Simulation summary

According to r2SCAN ΔSCF, an O atom (neighbours Ga at 1.90 Å (which has 4 O), Zn at 1.95 Å (4 O), In at 2.18 Å (5 O), In at 2.36 Å (6 O); 2.63 Å from the defect) at an O vacancy (charge 0; the missing O was bonded to 1 In, 1 Ga and 2 Zn; nearest metals Ga at 1.5 Å, Zn at 1.5 Å, In at 2.2 Å, Zn at 2.5 Å and Zn at 3.6 Å) in amorphous InGaZnO4 (cooled at 3 K/ps) (remark: not checked against measurements; a learned potential made the glass) has an O 1s chemical shift in binding energy, referenced to the average of all O sites in the defect-free film of 0.40 eV.